Calculated properties

Formula & Space group & Method & Remark & Highest phonon wavenumber at q = 0 (without LO–TO splitting) [1/cm] \\
\hline
LiHgS & I4/mmm & r2SCAN meta-GGA & without LO-TO splitting & 392 \\
cubic CdCl$_8$Na$_6$ & Fm-3m, cubic & r2SCAN meta-GGA & without LO-TO splitting & 222 \\
trigonal AgP$_2$S$_6$Sc & P-31c, trigonal & r2SCAN+rVV10 & without LO-TO splitting & 567 \\
hexagonal BaO$_{12}$Rb$_4$W$_3$ & P6$_3$, hexagonal & r2SCAN meta-GGA & without LO-TO splitting & 945 \\